HgZnS2 (R3m), neutral S-on-Hg antisite, 28-atom cell, from the pure elements by PET-OMat-S (machine-learned potential) -> E_form 2.4 eV
C14 HfAl2 (P63/mmc, No. 194), neutral Hf vacancy (V_{Hf}), 36-atom supercell, Al-rich conditions by MACE-MPA-0 (machine-learned potential) -> E_form 1.6 eV
SnS2 (Fd-3m), neutral Sn-on-S antisite, 24-atom cell, S-rich by GGA-PBE -> E_form 2.2 eV
monoclinic Al5BP6 (Cm, No. 8), neutral H at an interstitial site (H_{i}), 36-atom supercell, referenced to the pure elements by MACE-MPA-0 (machine-learned potential) -> E_form -0.3 eV
Ti3MnO8 (P63mc), neutral O vacancy (site 2 of 4), 24-atom cell, from the pure elements by GGA-PBE -> E_form 3.1 eV
hexagonal La2NiSi3 (P-6m2, No. 187), neutral Ni vacancy (V_{Ni}), 24-atom supercell, referenced to the pure elements by LDA -> E_form 1.3 eV
Ti4NbN5 (R-3m), neutral Nb-on-Ti antisite (site 2 of 2), 40-atom cell, from the pure elements by r²SCAN (remark: doubtful: it includes the strain energy of another functional's geometry) -> E_form 1.7 eV
rhombohedral MgZn4O5 (R3m, No. 160), neutral Zn vacancy (V_{Zn}) (site 1 of 4), 30-atom supercell, referenced to the pure elements by SevenNet-l3i5 (machine-learned potential) -> E_form 5.2 eV